Computed values

## pyrochlore Sn₂Bi₂O₇ (Fd-3m), under 1.5 GPa pressure
PBEsol results
volume: 14 Å³ per atom

## Mo₃WS₂Se₆ (Cm), biaxially strained by -3% in the (100) plane
PBE+D3(BJ) results
volume: 18 Å³ per atom